First-principles data

At the r2SCAN level, ScTi₂N₃ (space group C2/m) shows a magnetization M of 0.00 μB/atom.
At the r2SCAN level, TaMo₂SnN (space group P4/nmm) shows a magnetization M of 0.00 μB/atom.